Q: What does hybrid DFT (HSE06) give for a S_Ge-In_Ge pair in diamond-cubic Ge (space group Fd-3m) (at the measured lattice, charge 0, spin 1/2, about C3v symmetry, nucleus: Ge with 4 Ge at 2.45 to 2.46 Å, 2.45 Å from the atom with the most spin, mean of 6 alike) (remark: the cell is far too small for this state; sensitive to the k-mesh; the isotropic part lacks core polarization)?
A: The isotropic ⁷³Ge hyperfine constant is -6.56 MHz and the ⁷³Ge dipolar hyperfine constant T (A∥ = a_iso + 2T) is -0.46 MHz.

Q: What does hybrid DFT (HSE06) give for a V_O-N_O pair in tetragonal GeO2 (charge 0, spin 1/2, about C2v symmetry, nucleus: Ge with 1 N at 1.80 Å and 4 O at 1.82 to 1.93 Å, 3.65 Å from the atom with the most spin, mean of 2 alike) (remark: this charge is never the stable one; the isotropic part lacks core polarization)?
A: The isotropic ⁷³Ge hyperfine constant is -65.3 MHz and the ⁷³Ge dipolar hyperfine constant T (A∥ = a_iso + 2T) is -3.97 MHz.

Task: estimate the r²SCAN on HSE06 geometries result for the point defect Mn_Si in zinc-blende Si0.5Ge0.5 (an ordered alloy, charge -1, spin 2, about Cs symmetry, nucleus: Ge with 3 Si at 2.36 to 2.40 Å and 1 Mn at 2.47 Å, 2.47 Å from the atom with the most spin, mean of 2 alike) (remark: may be spin-contaminated; the isotropic part lacks core polarization).
Answer: isotropic ⁷³Ge hyperfine constant 6.97 MHz and ⁷³Ge dipolar hyperfine constant T (A∥ = a_iso + 2T) 0.67 MHz